Task: estimate the optB88-vdW//rev-vdW-DF2 result for the reaction Ru(Me-amd)(CO)* → Ru(Me-amd)* + CO* on Ru(0001) (Me-amd: N,N'-dimethylacetamidinate) (remark: this method puts whole depositions too far uphill).
Answer: ΔE$_{rxn}$ (species adsorbed separately) 0.29 eV

Task: estimate the r2SCAN+rVV10//rev-vdW-DF2 result for the reaction Mo((CH3)3CN)(N(CH3)2)* → Mo((CH3)3CN)* + N(CH3)2* on Mo(321) (remark: this method puts whole depositions too far uphill; a ligand is bound by another atom than usual).
Answer: ΔE$_{rxn}$ (species adsorbed separately) -0.35 eV